| crystal | symmetry | theory | remark | result | experiment |
|---|---|---|---|---|---|
| HoPd2Sn | Fm-3m | DFT-r2SCAN | metallic, and in good metals electrons carry most of the heat | ratio of bulk modulus to shear modulus 4.58; compressional wave velocity 3.81 km s⁻¹; shear-wave speed c$_s$ 1.57 km s⁻¹; average acoustic velocity 1.77 km s⁻¹; Debye temp. 198 K; κ$_{min}$ 0.54 W/m-K | - |
| BiMn$_3$O$_8$ | P4$_3$32, cubic | r2SCAN+U | - | electric field gradient V$_{zz}$ at Bi -37.9 ×10²¹ V/m²; (V$_{xx}$ − V$_{yy}$)/V$_{zz}$ at the Bi site 0.00; Bi quadrupolar coupling magnitude 387 MHz; Bi NQR frequency ν$_{NQR}$ (highest line) 64.5 MHz; electric field gradient V$_{zz}$ at Mn -1.74 ×10²¹ V/m²; (V$_{xx}$ − V$_{yy}$)/V$_{zz}$ at the Mn site 0.18 | - |
| NaTmBr$_4$ | P2/m, monoclinic | r2SCAN+rVV10 | 4f levels left out | theoretical minimum direct energy gap 3.82 eV | - |
| Rb$_2$PtI$_2$Br$_4$ | I4/mmm, tetragonal | r2SCAN+rVV10 | - | I quadrupolar coupling magnitude 1356 MHz; I NQR frequency ν$_{NQR}$ (highest line) 407 MHz; electric field gradient V$_{zz}$ at Br 55.5 ×10²¹ V/m²; (V$_{xx}$ − V$_{yy}$)/V$_{zz}$ at the Br site 0.04; Br quadrupolar coupling magnitude 414 MHz; Br NQR frequency ν$_{NQR}$ (highest line) 207 MHz | - |
| C$_6$H$_{14}$Cl$_6$N$_2$Pt | R$\bar{3}$m, rhombohedral | r2SCAN+rVV10 | - | N 2p orbital occupancy per atom 3.2; normalized first moment of the occupied N 2p projected density of states about the VBM -7.63 eV; H 1s orbital occupancy per atom 0.6; normalized first moment of the occupied H 1s projected density of states about the VBM -5.77 eV; Pt 5d orbital occupancy per atom 8.0; normalized first moment of the occupied Pt 5d projected density of states about the VBM -3.26 eV | - |
| Nb$_4$V$_3$Mo$_4$ | C2/m, monoclinic | DFT-r2SCAN | - | mean atomic volume 16 Å^3/atom | - |
| La$_4$Rh$_3$Si | Pmm2, orthorhombic | DFT-r2SCAN | metallic, and in good metals electrons carry most of the heat | ratio of bulk modulus to shear modulus 5.52; compressional wave velocity 3.42 km s⁻¹; shear-wave speed c$_s$ 1.31 km s⁻¹; average acoustic velocity 1.48 km s⁻¹; Debye temp. 152 K; κ$_{min}$ 0.40 W/m-K | - |
| Mg$_3$Zr | Pm$\bar{3}$m, cubic | DFT-r2SCAN | - | E$_{form}$ 0.0 eV atom⁻¹ | - |
| Sr$_5$PbSe$_6$ | C2/m, monoclinic | r2SCAN+rVV10 | - | theoretical minimum direct band gap with spin-orbit coupling 2.94 eV | - |
| copper(II) hexafluorosilicate (CuSiF$_6$) | P$\bar{1}$, triclinic | DFT-r2SCAN | - | μ_Cu 0.81 μ_B | - |
| YAgAu$_2$Ga$_2$ | P$\bar{3}$m1, trigonal | DFT-r2SCAN | - | ε$_2$ at 3 eV excluding the intraband (Drude) term 9.0; ε$_2$ at 5 eV excluding the intraband (Drude) term 6.8 | - |
| PH$_4$I | P4/nmm, tetragonal | r2SCAN+rVV10 | - | shear elastic modulus 9.6 GPa; elastic modulus 24.3 GPa; lateral contraction ratio ν 0.26; crystal density 2.98 g/cc; bulk modulus 16.9 GPa; A$_U$ 0.91 | density 2.86 g/cm³ (298 K) |